DFT results

rhombohedral CrCoO3 (space group R3c, #161) / PET-OMat-S (machine-learned potential) (remark: not the ground state) / lowest optical phonon frequency at Γ (imaginary shown as negative): 238.8 cm-1
cubic AlNbMo2 (space group Fm-3m, #225) / MACE-MPA-0 (machine-learned potential) / lowest optical phonon frequency at Γ (imaginary shown as negative): 47.48 cm-1
tetragonal Zr2CN (space group P4/mmm, #123), in the Ti2CN lattice / r2SCAN meta-GGA / lowest optical phonon frequency at Γ (imaginary shown as negative): 266.4 cm-1
fluorite-type platinum dialuminide / RPBE / lowest optical phonon frequency at Γ (imaginary shown as negative): 221.3 cm-1
rhombohedral Al4PAs3 (space group R3m, #160) / GFN1-xTB (tight binding) / lowest optical phonon frequency at Γ (imaginary shown as negative): 39.82 cm-1
trigonal Ge5Si (space group P3m1, #156), (0001) plane strained biaxially by -2% / DFT (PBEsol) / lowest optical phonon frequency at Γ (imaginary shown as negative): 54.57 cm-1
monoclinic Ga2AlPAs2 (space group Pm, #6) / SevenNet-0 (machine-learned potential) / lowest optical phonon frequency at Γ (imaginary shown as negative): 62.26 cm-1
cubic NiV2 (space group Fm-3m, #225) / DFT (PBE) / lowest optical phonon frequency at Γ (imaginary shown as negative): 218.0 cm-1
B2 HfRu (space group Pm-3m), -1% biaxial strain in the (110) plane / MACE-MPA-0 (machine-learned potential) / lowest optical phonon frequency at Γ (imaginary shown as negative): 144.8 cm-1
monoclinic Na2CoGaO4 (space group C2/m, #12), uniaxial [010] strain of +0.8% / PET-OMat-S+D3(BJ) (machine-learned potential) / lowest optical phonon frequency at Γ (imaginary shown as negative): 180.4 cm-1
rhombohedral Ba2PCl (space group R-3m, #166) / DFT-LDA / lowest optical phonon frequency at Γ (imaginary shown as negative): 77.48 cm-1
W2CTa (space group R-3m) / PET-OMAD-S (machine-learned potential) / lowest optical phonon frequency at Γ (imaginary shown as negative): 68.88 cm-1
RuAl (space group P-6m2) / DFT (PBEsol) / lowest optical phonon frequency at Γ (imaginary shown as negative): 231.8 cm-1
Mg2SSe (space group R-3m), -1.2% biaxial strain in the (11-20) plane / DFT (PBEsol) / lowest optical phonon frequency at Γ (imaginary shown as negative): 138.4 cm-1
hexagonal PtAl (space group P-6m2, #187) / PET-OMat-S (machine-learned potential) / lowest optical phonon frequency at Γ (imaginary shown as negative): 191.6 cm-1
CaF2-type nickel disilicide / PW91 / lowest optical phonon frequency at Γ (imaginary shown as negative): 291.3 cm-1